DFT results

Formula  Symmetry  lab value  Functional  Result
Li2MnBr4  No. 65  -  r2SCAN+U+rVV10  electron density-of-states effective mass 3.54 m_0; minimum energy separation to the next conduction band for states near the CBM 0.49 eV; minimum directional electron effective mass 0.70 m_0; vertical energy gap from the conduction band edge to the next band up 0.63 eV; valence-band DOS effective mass 6.16 m_0; smallest separation ΔE_min to the next band for near-edge hole states 0.01 eV
rocksalt BaS  -  -  r2SCAN meta-GGA  electron density-of-states effective mass 1.09 m_0; minimum directional electron effective mass 0.45 m_0; electron effective mass in the heaviest direction 0.45 m_0; vertical energy gap from the conduction band edge to the next band up 3.97 eV; valence-band DOS effective mass 3.04 m_0; effective hole mass m_h* along the direction of smallest mass 0.91 m_0
anatase-type SnO2  I41/amd  SnO2 (P42/mnm): electron mass 0.3 m_e (density-of-states)  r2SCAN meta-GGA  electron density-of-states effective mass 0.25 m_0; minimum directional electron effective mass 0.24 m_0; electron effective mass in the heaviest direction 0.26 m_0; vertical energy gap from the conduction band edge to the next band up 4.04 eV; valence-band DOS effective mass 11.74 m_0; effective hole mass m_h* along the direction of smallest mass 3.10 m_0
CuBr-IV  P4/nmm  CuBr (zinc blende, F-43m): electron mass 0.21 m_e  r2SCAN+D4  electron density-of-states effective mass 0.28 m_0; minimum energy separation to the next conduction band for states near the CBM 2.84 eV; minimum directional electron effective mass 0.27 m_0; electron effective mass in the heaviest direction 0.30 m_0; vertical energy gap from the conduction band edge to the next band up 2.94 eV; valence-band DOS effective mass 3.14 m_0
Cu2SiSe3  No. 9  -  r2SCAN meta-GGA  electron density-of-states effective mass 0.14 m_0; minimum directional electron effective mass 0.11 m_0; electron effective mass in the heaviest direction 0.17 m_0; vertical energy gap from the conduction band edge to the next band up 0.84 eV; valence-band DOS effective mass 1.41 m_0; effective hole mass m_h* along the direction of smallest mass 0.28 m_0
HfSnS3  No. 62  -  r2SCAN+rVV10  electron density-of-states effective mass 2.02 m_0; minimum directional electron effective mass 0.25 m_0; electron effective mass in the heaviest direction 9.08 m_0; vertical energy gap from the conduction band edge to the next band up 0.10 eV; valence-band DOS effective mass 1.15 m_0; effective hole mass m_h* along the direction of smallest mass 0.52 m_0
O3-type NaCrS2  R-3m  -  r2SCAN meta-GGA  electron density-of-states effective mass 2.37 m_0; minimum directional electron effective mass 0.65 m_0; electron effective mass in the heaviest direction 1.18 m_0; vertical energy gap from the conduction band edge to the next band up 0.97 eV; valence-band DOS effective mass 9.60 m_0; effective hole mass m_h* along the direction of smallest mass 3.55 m_0
Sb3AsO2S4  No. 4  -  r2SCAN+D4  electron density-of-states effective mass 2.05 m_0; minimum energy separation to the next conduction band for states near the CBM 0.00 eV; minimum directional electron effective mass 0.19 m_0; vertical energy gap from the conduction band edge to the next band up 0.00 eV; valence-band DOS effective mass 1.98 m_0; smallest separation ΔE_min to the next band for near-edge hole states 0.00 eV
Cd3(BO3)2  No. 167  -  r2SCAN+rVV10  electron density-of-states effective mass 0.34 m_0; minimum directional electron effective mass 0.33 m_0; electron effective mass in the heaviest direction 0.40 m_0; vertical energy gap from the conduction band edge to the next band up 3.02 eV; valence-band DOS effective mass 24.74 m_0; effective hole mass m_h* along the direction of smallest mass 4.35 m_0
wolframite-type FeVO4  No. 13  -  r2SCAN+U  electron density-of-states effective mass 4.42 m_0; minimum energy separation to the next conduction band for states near the CBM 0.04 eV; minimum directional electron effective mass 2.00 m_0; electron effective mass in the heaviest direction 12.18 m_0; vertical energy gap from the conduction band edge to the next band up 0.32 eV; valence-band DOS effective mass 2.96 m_0
calcite-type AlBO3  -  -  r2SCAN meta-GGA  electron density-of-states effective mass 1.60 m_0; minimum directional electron effective mass 1.02 m_0; electron effective mass in the heaviest direction 1.09 m_0; vertical energy gap from the conduction band edge to the next band up 1.49 eV; valence-band DOS effective mass 3.69 m_0; effective hole mass m_h* along the direction of smallest mass 1.69 m_0
ZrIrSb  No. 216  -  r2SCAN+rVV10  electron density-of-states effective mass 0.94 m_0; minimum directional electron effective mass 0.44 m_0; electron effective mass in the heaviest direction 0.44 m_0; vertical energy gap from the conduction band edge to the next band up 0.19 eV; valence-band DOS effective mass 2.21 m_0; effective hole mass m_h* along the direction of smallest mass 0.59 m_0
Ga2Se3  No. 160  -  r2SCAN+rVV10  electron density-of-states effective mass 0.79 m_0; minimum directional electron effective mass 0.31 m_0; electron effective mass in the heaviest direction 0.42 m_0; vertical energy gap from the conduction band edge to the next band up 1.07 eV; valence-band DOS effective mass 4.01 m_0; effective hole mass m_h* along the direction of smallest mass 0.43 m_0
HfSn2SeS5  No. 156  -  r2SCAN+rVV10  electron density-of-states effective mass 1.72 m_0; minimum directional electron effective mass 0.38 m_0; electron effective mass in the heaviest direction 4.23 m_0; vertical energy gap from the conduction band edge to the next band up 0.22 eV; valence-band DOS effective mass 1.22 m_0; effective hole mass m_h* along the direction of smallest mass 0.29 m_0
NaZn3BO5  P1  -  r2SCAN meta-GGA  electron density-of-states effective mass 0.34 m_0; minimum directional electron effective mass 0.33 m_0; electron effective mass in the heaviest direction 0.36 m_0; vertical energy gap from the conduction band edge to the next band up 4.36 eV; valence-band DOS effective mass 11.30 m_0; effective hole mass m_h* along the direction of smallest mass 3.82 m_0
NaSnN  No. 186  -  r2SCAN meta-GGA  electron density-of-states effective mass 0.22 m_0; minimum directional electron effective mass 0.21 m_0; electron effective mass in the heaviest direction 0.23 m_0; vertical energy gap from the conduction band edge to the next band up 1.49 eV; valence-band DOS effective mass 6.61 m_0; effective hole mass m_h* along the direction of smallest mass 0.49 m_0
LiSrBi  No. 194  -  r2SCAN+rVV10  electron density-of-states effective mass 1.14 m_0; minimum directional electron effective mass 0.29 m_0; electron effective mass in the heaviest direction 0.91 m_0; vertical energy gap from the conduction band edge to the next band up 0.82 eV; valence-band DOS effective mass 0.36 m_0; effective hole mass m_h* along the direction of smallest mass 0.10 m_0
InSeBr  R3m  -  r2SCAN+rVV10  electron density-of-states effective mass 0.96 m_0; minimum directional electron effective mass 0.41 m_0; electron effective mass in the heaviest direction 0.56 m_0; vertical energy gap from the conduction band edge to the next band up 2.97 eV; valence-band DOS effective mass 4.17 m_0; effective hole mass m_h* along the direction of smallest mass 0.83 m_0
HgIBr  No. 59  -  r2SCAN+rVV10  electron density-of-states effective mass 0.23 m_0; minimum directional electron effective mass 0.19 m_0; electron effective mass in the heaviest direction 0.28 m_0; vertical energy gap from the conduction band edge to the next band up 1.43 eV; valence-band DOS effective mass 1.56 m_0; effective hole mass m_h* along the direction of smallest mass 0.38 m_0
PbGaO(BO3)  No. 62  -  r2SCAN meta-GGA  electron density-of-states effective mass 2.56 m_0; minimum directional electron effective mass 0.47 m_0; electron effective mass in the heaviest direction 2.05 m_0; vertical energy gap from the conduction band edge to the next band up 0.68 eV; valence-band DOS effective mass 3.65 m_0; effective hole mass m_h* along the direction of smallest mass 1.08 m_0
CsNbB2O6  No. 31  -  r2SCAN meta-GGA  electron density-of-states effective mass 1.11 m_0; minimum directional electron effective mass 0.74 m_0; electron effective mass in the heaviest direction 1.83 m_0; vertical energy gap from the conduction band edge to the next band up 0.28 eV; valence-band DOS effective mass 4.54 m_0; effective hole mass m_h* along the direction of smallest mass 1.87 m_0
CuHgSCl  No. 51  -  r2SCAN+D4  electron density-of-states effective mass 0.40 m_0; minimum energy separation to the next conduction band for states near the CBM 0.73 eV; minimum directional electron effective mass 0.31 m_0; electron effective mass in the heaviest direction 0.66 m_0; vertical energy gap from the conduction band edge to the next band up 0.87 eV; valence-band DOS effective mass 3.57 m_0
MoRe2Se4  P-1  -  r2SCAN+rVV10  electron density-of-states effective mass 3.82 m_0; minimum directional electron effective mass 0.96 m_0; electron effective mass in the heaviest direction 3.29 m_0; vertical energy gap from the conduction band edge to the next band up 0.51 eV; valence-band DOS effective mass 2.51 m_0; effective hole mass m_h* along the direction of smallest mass 1.01 m_0
NaYZnSe3  R3m  -  r2SCAN+rVV10  electron density-of-states effective mass 1.54 m_0; minimum directional electron effective mass 0.47 m_0; electron effective mass in the heaviest direction 1.21 m_0; vertical energy gap from the conduction band edge to the next band up 1.57 eV; valence-band DOS effective mass 1.63 m_0; effective hole mass m_h* along the direction of smallest mass 0.59 m_0